Task: estimate the HSE06 result for Al_Ga accompanied by added F near the interface of an a-SiO2 layer on a-InGaZnO4 (model #2) (a-InGaZnO4 side of interface 1, d = 6.4 Å) (remark: one site in one model; its depth differs with its charge; this method missed its lab check).
Answer: a_iso (17O, atom with the most spin, q = +2) -51.7 MHz

Task: estimate the HSE06 result for V_Ga decorated with H near the a-Al2O3/a-InGaZnO4 interface (a-InGaZnO4 side of interface 1, d = 2.2 Å) (remark: one site in one model; the passivant doesn't stay bonded at the defect; its depth differs with its charge; this method missed its lab check).
Answer: a_iso (17O, atom with the most spin, q = +1) -53.3 MHz

Q: What does HSE06 give for O_i near the a-HfO2/a-In3GaZn2O8 interface (charge-dependent bonding (+2: 2 Hf + 1 O, -2: 3 Hf), 5.9 Å within a-HfO2 from interface 1) (remark: one site in one model; this method missed its lab check)?
A: The a_iso (17O, atom with the most spin, q = -1) is -67.4 MHz.

Q: What does HSE06 give for a Ga vacancy with added 2 H near the interface of amorphous Al2O3 on amorphous InGa3Zn2O8 (2.2 Å into the amorphous InGa3Zn2O8 from interface 1) (remark: one site in one model; this method missed its lab check)?
A: The a_iso (17O, atom with the most spin, q = +3) is -41.8 MHz.

Task: estimate the HSE06 result for O_i near the a-Al2O3/a-InGaZn4O7 interface (2.3 Å from interface 2 in a-Al2O3, bonded to 3 Al for q = 0 and to 3 Al for q = -2) (remark: one site in one model; the defect moves or rebonds away from this site; this method missed its lab check).
Answer: a_iso (17O, atom with the most spin, q = -1) -52.4 MHz

Q: What does HSE06 give for the N-for-O substitution with H introduced near the bixbyite In2O3(001)/amorphous Al2O3 heterointerface (0.1 Å past interface 1 into the bixbyite In2O3) (remark: one site in one model; the passivant doesn't stay bonded at the defect; this method missed its lab check)?
A: The a_iso (17O, atom with the most spin, q = +3) is -53.0 MHz.

Q: What does HSE06 give for In-site Mg with added H close to the a-HfO2/a-In2O3 interface (a-In2O3 side of interface 1, d = 3.0 Å) (remark: one site in one model; this method missed its lab check)?
A: The a_iso (17O, atom with the most spin, q = +1) is -45.4 MHz.